{"compound": "Hf4ZrMn5", "space_group": "P4/mmm", "system": "spins ferromagnetic", "method": "v2-sregTM", "magnetization M [μB/atom]": 0.0}